crystal  symmetry  theory  electronic dielectric constant  vibrational part of the static dielectric constant  RI  refractive index anisotropy (Δn)  electronic zero-frequency reflectivity R(0)  high-frequency polarizability α_∞ [Å³ per formula unit]
monoclinic Ba2CaSr3Te6  C2/m  r2SCAN and r2SCAN+rVV10  5.49  5.80  2.34  0.004  0.161  65.8